Computed values

CCSD(T)//PBE0-D3(BJ) run on gas-phase reaction TiEt4 + H2S → TiEt3(SH) + C2H6 (remark: not checked against measurements) finished: reaction enthalpy ΔHr at T = 298 K = -143.3 kJ/mol
CCSD(T)//ωB97X-D3(BJ) run on the gas-phase protolysis TaCl5 + (CH3)2NNH2 → Ta(CH3N(CH3)NH)Cl4 + HCl (remark: the same calculation in ωB97M-V missed its lab check on transition metals' reaction enthalpies) finished: enthalpy change of the reaction at 298 K = -41.6 kJ/mol
r2SCAN+rVV10//PBE0-D3(BJ) run on gas-phase reaction SiH3OCH(CH2N(CH3)2)(CH3) → SiH3OCH(CH2NCH3)(CH3) + CH3 (remark: not checked against measurements) finished: reaction enthalpy ΔrH at T = 298 K = 293.0 kJ/mol
r2SCAN-D4//ωB97X-D3(BJ) run on gas-phase oxidative addition Ir(hfac)(CO)2 + H2 → IrH2(hfac)(CO)2, hfac: hexafluoroacetylacetonate (remark: the same calculation in ωB97M-V missed its lab check on transition metals' reaction enthalpies) finished: enthalpy change of the reaction at 298 K = -7.2 kJ/mol
ωB97M-V//ωB97X-D3(BJ) run on gas-phase abstraction from InF3 by SiCl3 to form InF2 and SiCl3F finished: enthalpy change of the reaction at 298 K = -223.8 kJ/mol, Gibbs free energy of reaction at 100 °C and 1 bar = -221.6 kJ/mol, Gibbs free energy of reaction at 200 °C and 1 bar = -221.1 kJ/mol, Gibbs free energy of reaction at 300 °C and 1 bar = -220.6 kJ/mol, Gibbs free energy of reaction at 400 °C and 1 bar = -220.1 kJ/mol
CCSD(T)//ωB97X-D3(BJ) run on gas-phase proton-transfer reaction WOF4 + CH3OH → WO(CH3O)F3 + HF (remark: the same calculation in ωB97M-V missed its lab check on transition metals' reaction enthalpies) finished: enthalpy change of the reaction at 298 K = -3.1 kJ/mol
ωB97M-V//PBE0-D3(BJ) run on gas-phase reaction GaH2(SH) → GaH + H2S (remark: not checked against measurements) finished: reaction enthalpy ΔHr at T = 298 K = 150.4 kJ/mol, ΔG_rxn at 298 K and 1 bar = 112 kJ/mol, ΔG_rxn at 500 K and 1 bar = 87 kJ/mol, ΔG_rxn at 700 K and 1 bar = 62 kJ/mol
PW6B95-D3(BJ)//ωB97X-D3(BJ) run on gas-phase silylation reaction TiBr4 + SiH4 → Ti(SiH3)Br3 + HBr (remark: not checked against measurements) finished: enthalpy change of the reaction at 298 K = 157.1 kJ/mol
PBE0-D3(BJ) run on gas-phase reaction Al(CH3CH(CH2)CH3)2(CH2CHCH2) → Al(CH3CH(CH2)CH3)(CH2CHCH2)(CH3CHCH2) + CH3 (remark: not checked against measurements) finished: reaction enthalpy ΔrH at T = 298 K = 314.7 kJ/mol, entropy of reaction at 298 K and 1 bar = 183 J/(mol K)
PBE0-D3(BJ) run on gas-phase reaction ZnH(OEt) → ZnH2 + MeCHO (remark: not checked against measurements) finished: reaction enthalpy ΔHr at T = 298 K = 110.0 kJ/mol, entropy of reaction at 298 K and 1 bar = 133 J/(mol K)
optB88-vdW//PBE0-D3(BJ) run on gas-phase reaction TiCl4 → TiCl3 + Cl finished: reaction enthalpy ΔrH at T = 298 K = 411.8 kJ/mol
CCSD(T)//ωB97X-D3(BJ) run on gas-phase abstraction from SnCl4 by SiH3 to form SnCl3 and SiH3Cl finished: enthalpy change of the reaction at 298 K = -96.9 kJ/mol